baddeleyite (ZrO2), (Nb_{Zr}–V_{O}) defect complex, charge +2, spin 1/2, on the O site with 3 Zr at a mean 2.09 Å, about C1 symmetry, nucleus: Zr with 6 O at 2.04 to 2.24 Å, 3.57 Å from the atom with the most spin by HSE06 (remark: not checked against measurements) → quadrupole coupling eQVzz/h of ⁹¹Zr -49.7 MHz, field-gradient asymmetry η 0.86